Simulation summary

At the r²SCAN level, Cu3In2Te2 (space group R-3m) shows a density of states within about 0.2 eV of the Fermi level of 0.217 states/eV per atom.